When an unsupported 2-cation-layer (001) slab cleaved from ferroelectric o-ZrO2 (Pca21) (polar axis c, with 1 × (F⁻ added on the positive face and O replaced by F on the negative face) per 27 Å² cell, faces named by its polarization as cut) is calculated with r2SCAN+rVV10 (remark: not checked against measurements), the energy of the uncleaved crystal above the bulk monoclinic phase (space group P21/c) is 34.8 meV per cation.
We ran r2SCAN on r2SCAN+rVV10 geometries on a free-standing (111) film of 5 cation layers cut from cubic P-43m HfO2 (with 4 H2O taken up on each face per 44 Å² cell) (remark: not checked against measurements) and found that its energy of the uncleaved crystal above the bulk monoclinic phase (space group P21/c) is 176.4 meV per cation.
We ran r2SCAN on r2SCAN+rVV10 geometries on a free-standing (011) film of 3 cation layers cut from antipolar orthorhombic (Pbca) Hf0.5Zr0.5O2 (indexed on a 10.0 × 5.2 × 5.1 Å cell, Hf and Zr in alternate planes, bare) (remark: not checked against measurements) and found that its energy of the uncleaved crystal above the bulk monoclinic phase (space group P21/c) is 40.9 meV per cation.